First-principles data

When Na<sub>2</sub>Se<sub>2</sub>S (Cmc2<sub>1</sub>) is calculated with HSE03 (remark: doubtful: it includes the strain energy of another functional's geometry), the energy of mixing from Na2S3 and Na2Se3 in the Cmc21 structure is 25.45 meV/atom.